{"compound": "gallium(III) nitride", "system": "nitrogen self-interstitial complexed with substitutional boron on the gallium site (N_i–B_Ga), charge +2, spin 1/2, about Cs symmetry, nucleus: Ga with 4 N at 1.93 to 1.95 Å, 4.98 Å from the atom with the most spin", "method": "HSE", "remark": "the isotropic part lacks core polarization", "isotropic ⁶⁹Ga hyperfine coupling a [MHz]": 6.82, "axial ⁶⁹Ga hyperfine coupling b (A∥ = a + 2b) [MHz]": 0.60}